the aqueous cleavage of the Si-O bond of SiF3-OSi(OSiH3)3 (a cluster model of SiO2) by OH⁻, 3 further explicit waters, etchant at 1 mol/L, an alternative to the lowest path found, associative path; PBE0-D3(BJ)/SMD//B3LYP-D4 (remark: this method missed its lab check; rough, as a constrained structure stands in for a saddle; the vibrations don't confirm a saddle); Gibbs energy barrier at 25 °C (largest rise from the reactants or any minimum reached first) 69.3 kJ/mol
aqueous cleavage of the Ge-S bond of Ge(OH)3-SGeH3 (a cluster model of sulfur-passivated germanium) by H3PO4, extra explicit H2O: 3, etchant: 1 M, path: second alternative to the lowest found, mechanism: associative; r²SCAN-D4/SMD//B3LYP-D4 (remark: this method missed its lab check); Gibbs energy barrier at 25 °C (largest rise from the reactants or any minimum reached first) 83.7 kJ/mol
oxidative attack by H2O2 on the Si–H bond of Si(OH)F2-H in water, 3 extra explicit H2O, [etchant] = 1 M, multistep oxidation pathway; DLPNO-CCSD(T)/CBS//B3LYP-D4 plus ωB97M-V/SMD solvation (remark: this method missed its lab check); Gibbs energy barrier at 25 °C (largest rise from the reactants or any minimum reached first) 100.1 kJ/mol; log10 of the Eyring rate per bond in s⁻¹ (25 °C, 1 mol/L of etchant) -4.7
aqueous-phase Si–F scission of Si(OH)3-F by H3PO4, microsolvated by 3 extra waters, 1 mol/L etchant, associative route; ωB97M-V/C-PCM//B3LYP-D4 (remark: this method missed its lab check); Gibbs energy barrier at 25 °C (largest rise from the reactants or any minimum reached first) 71.1 kJ/mol; log10 of the Eyring rate per bond in s⁻¹ (25 °C, 1 mol/L of etchant) 0.3
Al–N bond rupture by aqueous OH⁻ attack on the [Al(OH)3–NH2]⁻ cluster used to model AlN in alkali, microsolvated by 3 additional H2O, c(etchant) = 1 mol/L, bond hydrolysis; ωB97M-V/C-PCM//B3LYP-D4 (remark: this method missed its lab check; continuum solvation is poor at so high a charge; the metal has fewer neighbors than in many solids, so may react far more easily than its film; the metal may hold too few waters; ωB97M-V's barriers on metals are below measured ones); Gibbs energy barrier at 25 °C (largest rise from the reactants or any minimum reached first) 3.5 kJ/mol; log10 of the Eyring rate per bond in s⁻¹ (25 °C, 1 mol/L of etchant) 12.2
the aqueous cleavage of the W-O bond of WO2(OH)-OWO2OH (a cluster model of WO3) by F⁻, 3 further explicit waters, etchant at 1 mol/L, a path on which the metal first binds the new group; ωB97M-V/C-PCM//B3LYP-D4 (remark: this method missed its lab check; the metal has fewer neighbors than in many solids, so may react far more easily than its film; the metal may hold too few waters; ωB97M-V's barriers on metals are below measured ones; forms with a further bridge, which can be much lower, were left out); Gibbs energy barrier at 25 °C (largest rise from the reactants or any minimum reached first) 48.9 kJ/mol; log10 of the Eyring rate per bond in s⁻¹ (25 °C, 1 mol/L of etchant) 4.2
aqueous cleavage of the Ge-Si bond of Ge(OSiH3)(SiH3)2-SiH3 (a cluster model of SiGe under its native oxide) by HF, explicit solvation by 3 extra waters, 1 molar etchant, direct channel, not via an adduct; LC-ωPBE-D3(BJ)/SMD//B3LYP-D4 (remark: this method missed its lab check; ωB97M-V's barriers for Ge and SiGe are far above those from measured etch rates); Gibbs energy barrier at 25 °C (largest rise from the reactants or any minimum reached first) 162.8 kJ/mol; log10 of the Eyring rate per bond in s⁻¹ (25 °C, 1 mol/L of etchant) -15.7
aqueous-phase Si–N bond rupture by HF at a corner SiF-NH linkage (silicon nitride modelled as a Si4(NH)6 cage with H on its other corners), microsolvated by 3 extra waters, 1 mol/L etchant, associative route; LC-ωPBE-D3(BJ)/SMD//B3LYP-D4 (remark: this method missed its lab check; ωB97M-V's Si-N barriers are far below those from measured etch rates); Gibbs energy barrier at 25 °C (largest rise from the reactants or any minimum reached first) 31.5 kJ/mol; log10 of the Eyring rate per bond in s⁻¹ (25 °C, 1 mol/L of etchant) 7.3
aqueous-phase reaction of HO2⁻ with the silicon cluster model Si(SiH3)(OH)2-SiH3 that breaks the Si–Si bond but not the O–O bond, microsolvated by 3 extra waters, 1 mol/L etchant, associative route; LC-ωPBE-D3(BJ)/SMD//B3LYP-D4 (remark: this method missed its lab check); Gibbs energy barrier at 25 °C (largest rise from the reactants or any minimum reached first) 46.8 kJ/mol; log10 of the Eyring rate per bond in s⁻¹ (25 °C, 1 mol/L of etchant) 4.6
wet chemical oxidation of the Si-Si bond of Si(SiH3)2(OH)-SiH3 (Si cluster model) with aqueous H2SO5, 1 mol dm⁻³ preassociated etchant, 3 further water molecules treated explicitly, oxidation in more than one elementary step; r²SCAN-D4/SMD//B3LYP-D4 (remark: this method missed its lab check); Gibbs energy barrier at 25 °C (largest rise from the reactants or any minimum reached first) 70.0 kJ/mol; log10 of the Eyring rate per bond in s⁻¹ (25 °C, 1 mol/L of preassociated etchant) 0.5
Si–O bond scission in aqueous Si(OSiH3)2(OH)-OSiH3, a molecular model of SiO2, by H2O with the aid of HF, 3 extra explicit H2O, [etchant] = 1 M, associative alternative to the lowest pathway found; PBE0-D3(BJ)/SMD//B3LYP-D4 (remark: this method missed its lab check); Gibbs energy barrier at 25 °C (largest rise from the reactants or any minimum reached first) 86.6 kJ/mol
the aqueous cleavage of the Si-H bond of SiH(GeH3)F-H (a cluster model of SiGe) by OH⁻, 3 further explicit waters, etchant at 1 mol/L, an alternative to the lowest path found, associative path; LC-ωPBE-D3(BJ)/SMD//B3LYP-D4 (remark: this method missed its lab check; rough, as a constrained structure stands in for a saddle); Gibbs energy barrier at 25 °C (largest rise from the reactants or any minimum reached first) 60.9 kJ/mol
aqueous cleavage of the Si-N bond of Si(NH2)3-NH2 (a cluster model of silicon nitride) by HO2⁻ (keeping its O-O bond), microsolvated by 3 extra waters, 1 mol/L etchant, associative route; LC-ωPBE-D3(BJ)/SMD//B3LYP-D4 (remark: this method missed its lab check; ωB97M-V's Si-N barriers are far below those from measured etch rates); Gibbs energy barrier at 25 °C (largest rise from the reactants or any minimum reached first) 51.1 kJ/mol; log10 of the Eyring rate per bond in s⁻¹ (25 °C, 1 mol/L of etchant) 3.8
cleavage of the Y–O bond of Y(OH)2(H2O)–OSi(OH)3, a molecular model of yttrium silicate, by H2O2 in aqueous solution with retention of the O–O linkage, with 3 more explicit water molecules and 1 mol dm⁻³ etchant, entering group attaches to the metal first, not the most favourable route found; ωB97M-V/C-PCM//B3LYP-D4 (remark: this method missed its lab check; the metal has fewer neighbors than in many solids, so may react far more easily than its film; the metal may hold too few waters; ωB97M-V's barriers on metals are below measured ones; forms with a further bridge, which can be much lower, were left out); Gibbs energy barrier at 25 °C (largest rise from the reactants or any minimum reached first) 61.5 kJ/mol
the aqueous cleavage of the Si-N bond of Si(NHSiH3)2F-NHSiH3 (a cluster model of silicon nitride) by water (helped by NH4⁺), 3 further explicit waters, etchant at 1 mol/L, associative path; ωB97M-V/SMD//B3LYP-D4 (remark: this method missed its lab check; ωB97M-V's Si-N barriers are far below those from measured etch rates); Gibbs energy barrier at 25 °C (largest rise from the reactants or any minimum reached first) 69.3 kJ/mol; log10 of the Eyring rate per bond in s⁻¹ (25 °C, 1 mol/L of etchant) 0.7; log10 of the second-order Eyring rate constant per bond in L mol⁻¹ s⁻¹ (25 °C, dilute limit) 0.7
reaction of the HF2⁻ anion with Si(GeH3)3–GeH3 (model compound for SiGe) that cleaves the Si–Ge linkage in water, microsolvated by 3 extra waters, 1 mol/L etchant, associative route; ωB97M-V/SMD//B3LYP-D4 (remark: this method missed its lab check; ωB97M-V's barriers for Ge and SiGe are far above those from measured etch rates); Gibbs energy barrier at 25 °C (largest rise from the reactants or any minimum reached first) 98.6 kJ/mol; log10 of the Eyring rate per bond in s⁻¹ (25 °C, 1 mol/L of etchant) -4.5; log10 of the second-order Eyring rate constant per bond in L mol⁻¹ s⁻¹ (25 °C, dilute limit) -4.5